formula  system  theory  remark  ¹¹⁵In quadrupolar coupling constant C_Q [MHz]
amorphous InGaZnO_x (In/Ga/Zn molar ratio 10/1/1)  In atom (bonded to 4 O and 1 H; to 4 O without the defect; 2.24 Å from the defect) at an O vacancy holding one H (charge -1; as H on metal; the missing O was bonded to 3 In; nearest metals In at 1.8 Å, In at 2.2 Å, In at 2.2 Å, In at 2.9 Å and In at 3.6 Å)  HSE06 on r²SCAN geometries  such values missed their lab check, which had only other elements; a learned potential made the glass; it may ionize in a larger cell; metals trap two of the electrons, and in HSE06 such forms are almost never as stable as charge +1  244